We ran r2SCAN on an In atom (bonded to 5 O; 3.11 Å from the defect) at an O vacancy (charge +2; the missing O was bonded to 1 In and 3 Zn; nearest metals Zn at 2.4 Å, Zn at 2.5 Å, Zn at 2.7 Å, Zn at 3.1 Å and In at 3.1 Å) in amorphous In-Zn mixed oxide with a molar In-to-Zn ratio of 1:5 (remark: not checked against measurements; a learned potential made the glass; includes a lasting rearrangement of the glass; without the cell's charged background, about 0.2 eV higher per unit of positive charge; with the core hole its sign may differ) and found that its In 1s binding energy shift in the initial-state approximation, relative to the In mean in the pristine film is 0.26 eV and its ΔE_B(In 1s, initial state) with respect to the same site in the defect-free cell is 0.20 eV.
We ran r2SCAN on the (1 0 0) surface of trinickel silicide [Pm-3m] (L1_2 structure, 17.3 Å slab relaxed in a 1×1 surface cell, cleaved between planes 1.73 Å apart, Ni+Si terminated on one side and Ni on the other, Ni-terminated side, Ni atom 1.66 Å below the topmost atom) (remark: r2SCAN probably overstates the clean faces' magnetism) and found that its out-of-plane displacement Δz from the bulk site (positive outward) is 0.00 Å, its in-plane shift Δr_∥ from the bulk lattice site is 0.00 Å, its Bader effective charge Q is -0.14 e, its closest Ni–Ni separation is 2.397 Å and its atomic moment μ_at is 0.39 Bohr magnetons.
When a short-circuited CoAl/PbTiO3/CoAl (001) heterostructure with Co-terminated CoAl and with PbTiO3 in the tetragonal P4mm phase (16-cation-plane film, TiO2-terminated at the bottom and PbO-terminated at the top, CoAl (CsCl type) strained to the film in-plane lattice, sharp interfaces, single domain, polarization up toward the top electrode, plane numbering starting at the interface the polarization points away from) is calculated with r2SCAN+rVV10 (remark: not checked against measurements), the out-of-plane component of the cation–anion relative polar displacement for cation layer 1 is 0.27 Å, the out-of-plane component of the cation–anion relative polar displacement for cation layer 2 is 0.32 Å, the out-of-plane component of the cation–anion relative polar displacement for cation layer 3 is 0.27 Å, the out-of-plane component of the cation–anion relative polar displacement for cation layer 4 is 0.34 Å, the out-of-plane component of the cation–anion relative polar displacement for cation layer 5 is 0.27 Å and the out-of-plane component of the cation–anion relative polar displacement for cation layer 6 is 0.34 Å.
When an O atom (neighbours In at 2.03 Å (which has 5 O), In at 2.13 Å (5 O), In at 2.20 Å (6 O); 2.76 Å from the defect) at an O vacancy (charge +2; the missing O was bonded to 1 In and 1 Ga; nearest metals In at 2.3 Å, Zn at 2.9 Å, Ga at 3.1 Å, In at 3.2 Å and In at 3.3 Å) in non-crystalline InGaZnO4 formed by cooling at 3 kelvin per picosecond (1 eV line broadening, absolute energy scale set by the measured peak of ZnO) is calculated with LAK with a full core hole on r2SCAN geometries (remark: such values missed their lab check; a learned potential made the glass; includes a lasting rearrangement of the glass), the rising-edge energy at 0.25 Mb in the O K-edge absorption spectrum is 529.90 eV, the O K-edge XAS centroid (528–548 eV) is 538.06 eV, the 1st peak energy in O K-XANES (of 5 peaks) is 530.3 eV, the O K-edge XAS peak position (peak 2 of 5) is 532.8 eV, the energy of the 3rd of 5 absorption maxima at the oxygen K edge is 536.2 eV and the energy position of peak 4 of 5 in the O K-edge X-ray absorption near-edge structure is 538.7 eV.
When the Ta–La complex (Ta_Hf–La_Zr) in HZO [Pc] (polar orthorhombic phase, Hf and Zr in alternate (001) planes, charge -1, spin 1/2, about C1 symmetry, nucleus: O with 1 Hf at 2.07 Å, 2 Zr at 2.19 to 2.20 Å and 1 Ta at 2.30 Å, 2.3 Å from the atom with the most spin) is calculated with PBEsol on HSE06 geometries, the ¹⁷O A_iso is 0.87 MHz, the ¹⁷O dipolar hyperfine coupling T (A∥ = a_iso + 2T) is -3.23 MHz and the Voronoi spin population of the atom is 0.036 electrons.
When a Cr dopant on an Al site (Cr_Al) in aluminum arsenide (N↑ − N↓ equivalent to 2 μB at q = +1 and 3 μB at q = 0) is calculated with HISS (remark: may be a broken-symmetry spin state; from an extrapolated curve; such barriers missed their lab check, and real ones can be far lower), the E_b,p (classical, CC diagram, q = 0 before capture) is 0.03 eV.
We ran rev-vdW-DF2 on the sublimation 1/2 Ga2(C4H7O3)2(Me)4(s) → GaC6H13O3(g) (C4H7O3 has SMILES COC(=O)C(C)[O-]) (molecular crystal structure, sp. gr. P21, primitive cell containing 2 f.u.) (remark: this method missed its lab check on differences between like compounds) and found that its ΔZPE of sublimation is -4.8 kJ mol⁻¹.
We ran HSE06-D3(BJ)//r2SCAN+rVV10 on the reaction Pb* + F* + H2(g) → PbH* + HF(g) at a top Pb atom (originally bonded to 7 F) on β-PbF2(111) (1.35 nm² cell) (remark: not checked against measurements; may include a rearrangement of the surface) and found that its ΔE_rxn for the ligand-uptake step is 1.80 eV.
We ran ωB97X-D3(BJ) on gaseous W(SiF2CH3)(CH3)5 and found that its dipole moment is 2.86 D.
We ran r2SCAN on a Cd dopant on a Nb site (Cd_Nb) in zeta-niobium pentoxide and found that its d_min(Cd–O), q = -3 is 2.13 Å and its off-centre displacement of the Cd atom at charge -3 is 0.07 Å.
We ran HSE06 on r2SCAN geometries on a Zn atom (bonded to 4 O and 1 H; to 5 O without the defect; 2.03 Å from the defect) at an O vacancy holding one H (charge +1; as H on metal; the missing O was bonded to 2 Ga and 1 Zn; nearest metals Ga at 1.7 Å, Zn at 2.0 Å, Ga at 2.5 Å, Ga at 2.8 Å and Ga at 3.2 Å) in amorphous Ga-Zn mixed oxide with a molar Ga-to-Zn ratio of 5:1 (remark: such values missed their lab check; a learned potential made the glass) and found that its ⁶⁷Zn quadrupolar coupling constant C_Q is 22.1 MHz.
When diffusion of the pair of substitutional Sn and a vacancy on Ni sites along the (011) twin boundary in MnP-type NiSi is calculated with r2SCAN (remark: not checked against measurements; the defect's lowest form includes an antisite, and might come apart; a path might leave an antisite behind), the diffusion barrier along [100] is 1.83 eV, the diffusion barrier along [01-1] is 2.49 eV, the migration barrier along the easiest direction, referenced to bulk is -0.65 eV and the migration barrier in the easiest direction minus the bulk's, plus the segregation energy is -1.46 eV.
When an anatase-based superlattice with TiO2 and ZrO2 layers parallel to the (100) plane (3/1 period, free-standing, P21/m, a, b, c of the ideal anatase parent cell) is calculated with PBEsol (remark: not checked against measurements), the a is 3.814 Å, the b-axis length is 3.820 Å, the unit-cell edge length c is 9.906 Å, the unit-cell volume per formula unit (V/Z) is 36.07 Å^3 and the maximum deviation of the cell angles from 90° is 1.2 °.
When rutile GeO2 (P42/mnm) with F/(F+O) = 1.04% (7.5×10²⁰ cm⁻³) (neutral dopants in a periodic supercell, undoped r2SCAN lattice parameters, without SOC) is calculated with TASK on r2SCAN geometries (remark: the same calculation in HSE06 missed its lab check), the Burstein–Moss shift of the undoped host at the same electron concentration in the rigid-band approximation is 0.992 eV, the optical mass for the same number of electrons added to the frozen bands of the undoped host is 0.427 m_0 and the unscreened plasma energy E_p for an equal density of conduction electrons in the frozen band structure of the undoped crystal is 1.55 eV.
We ran r2SCAN on Cd migration by the vacancy mechanism in ZrSi2 [Cmcm] (on Si's site, paired with a vacancy of Si, axes c < a < b, rich limits set by the pure elements or spontaneous vacancies, ignoring other compounds) (remark: this method missed its lab check; diffusion in real samples may be far faster) and found that its activation energy for diffusion including vacancy formation in the zirconium-rich limit is 1.42 eV and its activation energy for diffusion including vacancy formation in the silicon-rich limit is 2.21 eV.
We ran LDA on rescaled PBEsol geometries on the (3 3 -1) surface of Ir [Fm-3m] (unreconstructed, vicinal to (110)) (remark: not checked against measurements) and found that its vacuum work function is 5.40 eV.